First-principles data

Crystal, Space group, Theory, Result
(0001) rhombohedral MgAl10O16 surface, "R3m, #160", r2SCAN, surface energy 1.29 J/m²
orthorhombic SnIrSe, "Pbca, #61", HSE06, calculated band gap 1.22 eV